Computed values

CdTi2O5 (space group Cmcm) by HSE06 (remark: without LO-TO splitting) => highest zone-center phonon frequency 1001 cm⁻¹
SrTa4O11 (space group P6322) by HSE06 => computed band gap 5.1 eV